Simulation summary

1. Y$_4$SiGeS$_2$ (I$\bar{4}$m2, no. 119), (100)-oriented surface, 8.5 Å thick layer: HSE (remark: doubtful: it includes the strain energy of another functional's geometry) surface energy γ 0.77 J m⁻²
2. Pd$_2$CoGe$_7$Sb (P1, no. 1): PET-OMat-S (machine-learned potential) volume per atom 18.9 A^3/atom
3. CoAl$_2$PtIr$_2$ (I4/mmm, no. 139): PBEsol+DMFT maximum long-time d-shell magnetic moment in the paramagnetic phase 1.636 μB, largest instantaneous d-electron local moment 1.902 μB
4. CuNiTe (P4/nmm, no. 129): PET-OMat-S (machine-learned potential) volume per atom 16.2 A^3/atom
5. In6GaAs2PSb4 (Cm): r²SCAN E$_{form}$ -0.27 eV/atom
6. Ga$_4$NiPd$_3$ (R3, no. 146), Zn$_{\mathrm{Ga}}$ (next to 6 Ga, 1 Ni and 6 Pd), dopant: Zn, 12.5%: HSE N(E) within ~0.4 eV of E$_F$ 0.318 states/eV per atom
7. InAl3N2As2 (P3m1), (11-20) surface, 7.3 Å film: HSE calculated band-gap energy 1.26 eV
8. GaCs$_3$F$_6$ (R$\bar{3}$, no. 148): optPBE-vdW (remark: doubtful) harmonic mean of the directional hole effective masses 6.492 m₀
9. Pt$_4$BaSi$_4$ (I4/m, no. 87), Cs$_{\mathrm{Ba}}$, sublattice concentration 1/4: GGA-PBEsol N(E) within ~0.4 eV of E$_F$ 0.245 states/eV per atom
10. Sn$_3$Zr$_2$Se$_{10}$ (C2/m, no. 12), V$_{\mathrm{Sn}}^{×}$ (site 2 of 2), 30-atom host supercell, chemical potentials taken from the elemental phases: revTPSS (remark: doubtful: it includes the strain energy of another functional's geometry) formation energy 2.82 eV
11. AsP$_3$ (Cm, no. 8): rVV10 N(E) within ~0.2 eV of E$_F$ 0.157 states/eV per atom, Fermi velocity averaged over the Fermi surface 4.552 10⁵ m/s
12. CaSnO$_3$ (calcium tin oxide) (R$\bar{3}$, no. 148), Hf$_{\mathrm{Ca}}$, sublattice concentration 1/6: PET-OMat-S (machine-learned potential) substitution energy -0.28 eV